We ran r²SCAN molecular dynamics on the recoil ejection of SiF3 from the surface of rearranged form of amorphous SiO2 with OH, then modified (added HF: 5.5 per nm²) (kick along the outward normal to the group SiF3 as a whole, which has 2 Si-O bonds to the surface and whose Si lies 1.77 Å below the highest atom, 1.45 nm² cell at 0 K, one trajectory after a recoil of 23.74 eV) (remark: a learned potential made the glass) and found that its spin magnetic moment within the atom-centered spheres of the SiF3 at 69.27 fs into the trajectory is 0.28 Bohr magnetons, its spin magnetic moment within the atom-centered spheres of the SiF3 at 84.94 fs into the trajectory is 0.36 Bohr magnetons, its spin magnetic moment within the atom-centered spheres of the SiF3 at 101.28 fs into the trajectory is 0.47 Bohr magnetons and its spin magnetic moment within the atom-centered spheres of the SiF3 at 117.78 fs into the trajectory is 0.50 Bohr magnetons.